First-principles data

Sr2RuCuSi2 (space group P-4m2); r2SCAN+rVV10 (remark: doubtful: it includes the strain energy of another functional's geometry); ΔHf -0.42 eV atom⁻¹
ZnCa3O4 (space group Cmmm); optB88-vdW; transverse acoustic velocity vT in polycrystalline form 3.829 km/s; elastic-constant Debye temperature TD 542.6 K